First-principles data

compound; symmetry; system; experiment; method; computed bandgap [eV]
Cd2SSe; P-4m2; +1.5% biaxial strain in the (110) plane; -; GW (G₀W₀@HSE06); 1.91
Cd4HgSe5; R3m; at 2 GPa; -; HSE06; 1.02
HfTaZnGa; No. 119; -; -; r2SCAN+SOC; 0.00
BaLa2Fe; No. 160; -; -; HSE06; 0.00
IrSbSe; P213; on the lattice of IrSbS; -; LDA; 0.85
Zn3Te2Cl2; No. 199; -; -; HSE06; 2.52
AgCuHgGeSe4; No. 82; +1% biaxial strain in the (100) plane; -; HISS; 0.90
K2Sn2PSb; No. 156; -; -; HSE06; 0.54
Ga3AsSb2; P3m1; at 6 GPa; -; LDA; 0.00
Se2S; No. 5; +1% biaxial strain in the (010) plane, other dimensions held; -; MGGAC; 2.33
zincblende magnesium telluride; -; +1.6% uniaxial strain along [001]; unstrained MgTe (zincblende, F-43m): band gap 3.4 eV (direct, low temperature); HSE06; 3.21
HgGaBr4; P-1; at 1.5 GPa; -; GW (G₀W₀@r2SCAN); 4.17
CaZn2La; Fm-3m; -; -; OFR2; 0.00
InAlPAs; No. 25; -; -; r2SCANh; 1.95
CdHfO3 (cadmium hafnate); No. 63; -; -; HSE06; 4.15
RuNiRh; No. 107; -; -; HSE06; 0.00
Zr2AuAg; Cmmm; -; -; HSE03; 0.00
ZrCuGe2; P4/nmm; -; -; vdW-DF3-opt1; 0.00
HgZn4Te5; P3m1; -; -; HSE06; 1.17
Y4SiSeS2; P2/m; -; -; AM05; 0.00
CaSc2ZrO6; No. 146; at 2.5 GPa; -; HSE03; 5.88
TaMo4; No. 2; -; -; optB88-vdW; 0.00
CdSiAsP; No. 24; on the lattice of ZnSiAsP; -; r2SCAN+rVV10; 1.51
ZrSe2I2; No. 12; -; -; r2SCAN+D3(BJ)-ATM; 1.42